First-principles data

When threefold-coordinated Si atom bonded to two Si and one O, close to the Al2O3/Si(001) interface (0.6 Å into the Si from interface 1, the upper (001) face of Si against Al2O3, total charge +1, reaction: Si-H → bare Si + H in a nearby bond) is calculated with r2SCAN + harmonic transition-state theory (remark: one path at one site in one model; only H's modes are counted; no tunnelling; the same calculation in HSE06 missed its lab check), the kinetic isotope effect on the reverse rate, hydrogen over deuterium (at 125 °C) is 1.9 and the kinetic isotope effect on the reverse rate, hydrogen over deuterium (at 400 °C) is 1.6.

We ran RPBE//r2SCAN+rVV10 on the etch step (*N)2(*NH)Si(OH) + H2O(g) + H2O(g) → (*N)(*NH)Si(OH)2 + *NH + H2O(g) (H2O breaking the Si-N back bond (to *N), with a second H2O as the proton's relay) on β-Si3N4(0001) with 6.0 OH and 6.0 NH per nm² (1.50 nm² cell) (remark: r2SCAN+rVV10 missed its lab check on barriers; the surface is metastable, as it has a lower form) and found that its activation barrier (from the adsorbed state) is 2.39 eV, its transition-state energy (relative to the separated reactants) is 1.91 eV and its reverse barrier (from an intermediate) is 0.73 eV.